Calculated properties

r²SCAN + Boltzmann transport with a constant mean free path predicts that B2 ScCd (Pm-3m) (r2SCAN structure) (remark: not checked against measurements) has a transverse ordinary magnetoresistance Δρ/ρ_0 (three-axis mean, B × mean free path = 100 T·nm) of 0.93 %, a transverse ordinary magnetoresistance Δρ/ρ_0 (three-axis mean, B × mean free path = 1000 T·nm) of 21 %, an orbital magnetoresistance with field parallel to current (average of three axes, B times mean free path = 100 T nm) of 0.18 % and an orbital magnetoresistance with field parallel to current (average of three axes, B times mean free path = 1000 T nm) of 3.2 %.